Computed values

Task: estimate the TASK result for a V_As+2F defect near the interface of Al2O3 on In0.5Ga0.5As(001) with an As-terminated surface (1.1 Å below the upper Al2O3/As-terminated In0.5Ga0.5As(001) interface (interface 1), in the In0.5Ga0.5As) (remark: one site in one model; one charge is only metastable; the same calculation in HSE06 missed its lab check).
Answer: +1/0 trap level above the In0.5Ga0.5As valence band edge 0.96 eV, +1/-1 trap level above the In0.5Ga0.5As valence band edge 0.92 eV and 0/-1 trap level above the In0.5Ga0.5As valence band edge 0.87 eV